Calculated properties

## Mn₃CoRu₅Bi₃ in Imm2
MACE-MPA-0 (machine-learned potential) results
bulk modulus B0: 183 GPa

## ScAlN₂ in P3m1, -2.4% biaxial strain in the (0001) plane
HSE results
calculated energy gap: 4.14 eV

## Bi3AlSe6 in R3m
r2SCAN+D3(BJ) results
CBM effective mass: 0.26 m_e

## CaAuCd₃ in I4mm
LDA results
D(E) averaged from about 0.2 eV below to about 0.2 eV above EF: 0.508 states/eV per atom

## YCrF₆ in R-3, -4.5% biaxial strain in the (0001) plane
GGA-PBEsol results
remark: without LO-TO splitting
highest Γ-point phonon frequency: 623 cm-1

## 1T-PtS₂, +1.5% biaxial strain in the (10-10) plane
rVV10 results
lowest q = 0 optical phonon frequency ν_opt (minus sign if imaginary): 268.5 cm-1

## AlPS₄ in I-4
GGA-PBEsol results
static dielectric constant κ: 7.9

## Mg₃CdO₄ in Pmmm
r²SCAN results
Hill-averaged shear modulus GH: 99.10 GPa
E_Hill: 247.1 GPa
Poisson's ratio (Voigt–Reuss–Hill average): 0.246
polycrystalline longitudinal sound velocity: 7.694 km/s
transverse acoustic velocity vT in polycrystalline form: 4.463 km/s